Computed values

The recoil ejection of SiH2 from the surface of Si(111), with one H on each top Si atom, then modified (added H: 3.5 per nm²) (kick along the outward normal to the group SiH2 as a whole, which has 2 Si-Si bonds to the surface and whose Si lies 0.94 Å below the highest atom, 1.15 nm² cell at 0 K, one trajectory after a recoil of 6.554 eV) was studied in r2SCAN molecular dynamics, where its kinetic energy of the SiH2 along the normal (at 8.37 fs) equals 5.77 eV, its kinetic energy of the SiH2 along the normal (at 17.48 fs) equals 4.15 eV, its kinetic energy of the SiH2 along the normal (at 28.77 fs) equals 2.42 eV, its kinetic energy of the SiH2 along the normal (at 43.73 fs) equals 1.07 eV, its kinetic energy of the SiH2 along the normal (at 65.55 fs) equals 0.58 eV and its kinetic energy of the SiH2 along the normal (at 94.15 fs) equals 0.45 eV.